Q: What does PBEsol on rescaled r2SCAN geometries give for one Ar atom captured by the Mo monovacancy in Mo₃Si (Pm3̄n) (10 Mo and 4 Si around the argon atom) (remark: not checked against measurements; the small cell strains the interstitial, raising its energy)?
A: The Eb of interstitial Ar to the vacancy (no ZPE, Eb > 0 for attraction) is 6.89 eV and the trapping energy of interstitial argon at the vacancy (positive if trapping is favourable, including r2SCAN zero-point energy) is 6.91 eV.

Task: estimate the DFT-HSE06 result for the Si_{La} defect in hexagonal La₂O₃ (charge 0, spin 1/2, about Cs symmetry, nucleus: La with 7 O at 2.37 to 2.84 Å, 3.92 Å from the atom with the most spin) (remark: hardly checked against measurements for such a metal; this charge is never the stable one; probably depends on the cell's size; the orbital term is left out, and may be large; the isotropic part lacks core polarization).
Answer: smallest-magnitude principal value of the ¹³⁹La hyperfine tensor -3.38 MHz, intermediate-magnitude principal value of the ¹³⁹La hyperfine tensor -11.0 MHz and largest-magnitude principal value of the ¹³⁹La hyperfine tensor -12.3 MHz

Q: What does r2SCAN+rVV10 give for holmium-doped tetragonal ZrO₂ (space group P42/nmc) with Ho on 12.5% of its cation sites and compensating vacancies on 3.12% of its O sites (cell and ions relaxed to zero stress, single Zr₂₈Ho₄O₆₂ SQS cell) (remark: this method missed its lab check)?
A: The mean static k value at fixed strain is 35.0, the ε_min^S (static, smallest principal value) is 27.3, the intermediate principal component of the static permittivity tensor (clamped) is 36.1 and the largest principal static εr at constant strain is 41.5.

Task: estimate the optB86b-vdW on r2SCAN geometries result for dissolved Cd in RhAl (Pm-3m) (rich limits set by the pure elements or spontaneous vacancies, ignoring other compounds) (remark: the same calculation in r2SCAN missed its lab check).
Answer: activation energy for Al-vacancy-mediated diffusion at equilibrium under Rh-rich conditions, referenced to the most stable site 2.10 eV and Q (V_Al mechanism, equilibrium, Al-rich, from the most stable site) 3.83 eV